First-principles data

H4 I8 La3 Sc1 in Imm2, #44 by HSE06+D3 => mean distance from Sc to its 3 nearest neighbours 2.260 Å